A defect pair of substitutional F on the C site and substitutional P on the Si site in 4H-SiC (in its lowest form at each charge) was studied in DFT-HSE06 (remark: not checked against measurements), where its min eig(P<sub>ij</sub>), elastic dipole tensor, q = +1, E<sub>F</sub> − E<sub>VBM</sub> = 0 (positive for expansion) equals -0.2 eV, its elastic dipole tensor, middle principal component, q = +1, E<sub>F</sub> at VBM, positive if the defect expands the lattice equals 8.7 eV and its largest principal value of the elastic dipole tensor in charge state +1 with the Fermi level at the VBM (positive for lattice expansion) equals 15.8 eV. Within DFT-r2SCAN, a H interstitial defect in monoclinic HfO<sub>2</sub> [P2<sub>1</sub>/c] (in its lowest form at each charge) (remark: not checked against measurements) is found to have a min eig(P<sub>ij</sub>), elastic dipole tensor, q = -1, E<sub>F</sub> − E<sub>VBM</sub> = 0 (positive for expansion) of -1.7 eV, an elastic dipole tensor, middle principal component, q = -1, E<sub>F</sub> at VBM, positive if the defect expands the lattice of 3.5 eV and a largest principal value of the elastic dipole tensor in charge state -1 with the Fermi level at the VBM (positive for lattice expansion) of 9.3 eV.